First-principles data

PBEsol on HSE06 geometries predicts that the H_i–Si_Ge complex in α-germanium (at the measured lattice, charge 0, spin 1/2, about C3v symmetry, nucleus: H with 1 Si at 1.59 Å and 1 Ge at 1.74 Å, part of the defect, 1.74 Å from the atom with the most spin) (remark: this charge is never the stable one; probably depends on the cell's size) has an isotropic ¹H HFCC a_iso of -8.49 MHz, an axial component b of the ¹H hyperfine tensor (with A∥ = a + 2b) of 4.62 MHz and a Voronoi spin population of the atom of 0.034 electrons.